Simulation summary

According to HSE, magnesium on the silver site in tetragonal Ag1 Al7 Ca2 (space group P4mm) (1 in 4) (remark: doubtful) has a substitution energy E_sub of 0.94 eV.
At the GGA-PBEsol level, Sc2CrF8 (space group C2/m) shows an atomic volume of 12.6 A^3/atom.
According to r2SCAN+D3(BJ), a free-standing 2D crystal of monoclinic Hf3 Se4 Ta1 Te4 (space group Cm) (1 layer) has a workfunction of 4.80 eV.
At the DFT-LDA level, neutral palladium on the tellurium site (site 1 of 5) in triclinic Pd3 Te10 Zr2 (space group P-1) (30-atom cell) shows a density of states within about 0.4 eV of the Fermi energy of 0.471 states/eV per atom.
At the PET-OMat-S (machine-learned potential) level, monoclinic C1 Nb1 Ta3 (space group C2/m) shows a softest optical mode frequency at q = 0 (negative if unstable) of 77.52 1/cm.
According to r²SCAN, a neutral Bi-on-Li antisite (site 2 of 2) in Li2AgBiCl6 (space group R3) (30-atom cell) has an average outward breathing displacement of the defect's nearest neighbours of 0.230 Å and a largest displacement of a host atom of 1.212 Å.
At the GGA-PBEsol level, the (110) surface plane of tetragonal Au4 Hf1 V1 (space group P4/mmm) (4.9 Å film) shows a workfunction of 4.65 eV.
At the r2SCAN+SOC level, tetragonal Ir1 Pt1 Rh2 (space group P4/mmm) shows an E_form of -0.05 eV per atom.
At the r²SCAN level, cadmium on the zinc site in monoclinic Ag2 O4 Si1 Zn1 (space group Pc) (1 in 4) shows a substitution energy E_sub of 1.01 eV.
According to HSE, triclinic Cd1 Mg4 S8 Zn3 (space group P1) has a mean separation ⟨d⟩ between zinc and its 4 closest neighbors of 2.374 Å.
At the r2SCAN+rVV10 level, neutral gallium on the copper site in orthorhombic Cu2 Ga1 Ni3 (space group Cmmm) (36-atom cell, from the pure elements) shows a formation energy E_f of -1.14 eV.
According to r²SCAN, the (100) surface of TaPd8 (space group I4/mmm) (8.2 Å film) has a density of states within about 0.2 eV of the Fermi energy of 0.931 states/eV per atom.
At the MACE-MPA-0 (machine-learned potential) level, a neutral vacant nitrogen site (next to 3 Al and 1 Ga) in tetragonal Al6 Ga1 N8 Y1 (space group P-42m) (32-atom cell, from the pure elements) shows a formation energy E_f of 4.44 eV.
At the vdW-DF3-opt2 level, In substituting for Zn (site 2 of 3) in Cd3Zn3Se2Te4 (space group P3m1) (1 in 9) shows a calculated ε(lowest unoccupied) − ε(highest occupied) of 0.000 eV.
At the optB88-vdW level, magnesium on the silver site in tetragonal Ag1 Ga1 O4 Zn2 (space group I-42m) (1 in 4) (remark: doubtful: it includes the strain energy of another functional's geometry) shows a substitution energy E_sub of -4.16 eV.
According to HSE, the (100) surface plane of tetragonal Ag2 Ni1 O2 Se2 Sr2 (space group I4/mmm) (4.0 Å film) has a magnetic moment per atom of 0.19 Bohr magnetons per atom.